Calculated properties

## ordered Ta₀.₅Nb₀.₅Mo₃ in Amm2, No. 38
DFT (PBEsol) results
volume: 15.8 Å³/atom

## BiCdNa in F4̄3m, No. 216
r2SCAN meta-GGA results
volume: 29.8 Å³/atom

## SnZn₃Mg₃O₈ in C2/m, No. 12
HSE06 hybrid DFT results
computed band gap: 3.61 eV

## Ga2In5As2Sb5 in R3m
r2SCAN meta-GGA results
formation energy: -0.26 eV/atom